At the r²SCAN level, NiMn$_{3}$Cr$_{8}$S$_{16}$ (nickel manganese chromium sulfide) (space group R3m, No. 160) shows an electron effective mass m* of 5.50 m₀.